DFT results

a-In2O3, O atom (bonded to 3 In; 2.75 Å from the defect) at an O vacancy with one H 3.3 Å away (charge -1; as H on metal; the missing O was bonded to 3 In; the metals nearest to the vacant site are In at 1.4 Å, In at 1.9 Å, In at 2.3 Å, In at 3.1 Å and In at 3.8 Å) by r2SCAN (remark: not checked against measurements; a learned potential made the glass; metals trap two of the electrons, and in HSE06 such forms are almost never as stable as charge +1; without the cell's charged background, about 0.2 eV higher per unit of positive charge; with the core hole its sign may differ) → O 1s binding energy shift in the initial-state approximation, relative to the O mean in the pristine film -0.09 eV, initial-state O 1s core-level binding energy shift relative to the same atom in the defect-free structure 0.00 eV
zinc-blende InP in F-43m, Cd on In's site next to P on In's site, charge +1, Cs symmetry, local vibrational mode: the 5th highest of 9 found about its light atoms, mostly of atoms other than the defect's P, in a phonon gap by r2SCAN (remark: further local modes may be missing) → maximum single-atom fractional contribution to the kinetic energy of the mode among the 3 phosphorus atoms 2.27 Å from the defect's phosphorus atom 0.27, fraction of the mode's kinetic energy on one P atom 2.27 Å from the defect P (2nd largest among 3 such atoms) 0.25, proportion of the mode's vibrational kinetic energy localized on one P neighbor 2.27 Å from the P of the defect (3rd highest of 3 such neighbors) 0.23, fractional contribution to the mode kinetic energy from one P neighbor 2.23 Å from the defect's P 0.15